DFT results

magnesium oxide [#186], (10-10) face, 11.3 Å thick film / HSE03 / CBM depth below vacuum 2.66 eV [observed: MgO (Fm-3m): electron affinity = 0.85 eV]